Crystal & Symmetry & Case & Theory & Remark & Result \\
\hline
triclinic Gd$_2$Ge$_2$O$_7$ & P1 & Sn$_{\mathrm{Ge}}$ (site 4 of 4), 1/8 substitution & r2SCAN meta-GGA & - & net spin moment of the cell 56 μB; largest spin moment on one atom 6.943 μB \\
cubic TiSrO$_3$ & Pm$\bar{3}$m & Re$_{\mathrm{Sr}}$, 1/8 substitution & N12 & doubtful: the cell's symmetry or starting geometry may have kept it from a lower structure & net spin moment of the cell 5 μB; largest spin moment on one atom 3.682 μB \\
Ga2Te5 & I4/m & V substituting for Ga, 1 in 8 & Hartree-Fock & - & net spin moment of the cell 2 μB; largest spin moment on one atom 2.115 μB \\
orthorhombic Mg$_2$SiO$_4$ & Cmc2$_1$ & Ir$_{\mathrm{Mg}}$ (4-fold site), 1/12 substitution & r²SCAN+rVV10 & - & net spin moment of the cell 1 μB; largest spin moment on one atom 0.573 μB \\
rhombohedral InAuPd$_2$Sc$_4$ & R$\bar{3}$m & Co$_{\mathrm{Pd}}$, 1/8 substitution & DFT (PBEsol) & doubtful & net spin moment of the cell 0.052 μB \\
rhombohedral BiBaO$_3$ & R3 & Se$_{\mathrm{Bi}}$ (site 2 of 2), 1/8 substitution & r2SCAN meta-GGA & doubtful: two programs disagree under PBEsol & net spin moment of the cell 1 μB \\
Zn2SnSiN4 & I-4 & Bi substituting for Sn, 1 in 5 & DFT (PBEsol) & - & net spin moment of the cell 0.926 μB; largest spin moment on one atom 0.145 μB \\
cubic Pd$_3$V & Pm$\bar{3}$m & La$_{\mathrm{V}}$, 1/8 substitution & PBEsol+SOC & doubtful & net spin moment of the cell 8.482 μB \\
chalcopyrite MgSiAs$_2$ & - & Sn$_{\mathrm{As}}$, 12.5% Sn substitution & LMBJ & - & net spin moment of the cell 1 μB; largest spin moment on one atom 0.326 μB \\
rock-salt CdS & Fm-3m & Er substituting for Cd, 1 in 16 & OFR2 & doubtful & net spin moment of the cell 2.279 μB; largest spin moment on one atom 2.477 μB \\
orthorhombic Na$_2$CoSe$_2$ & Ibam & neutral selenium on the cobalt site, 30-atom simulation cell & HSE06 hybrid DFT & not the ground state & net spin moment of the cell 15 μB; largest spin moment on one atom 2.484 μB \\
rhombohedral Al$_6$InP$_4$As$_3$ & R3m & V$_{\mathrm{As}}$ (q = 0) (site 3 of 3), supercell size: 42 atoms & DFT (PBEsol) & doubtful: it relaxed to a cell whose proportions differ from the given one's by over 8% & net spin moment of the cell 0.624 μB; largest spin moment on one atom 0.055 μB \\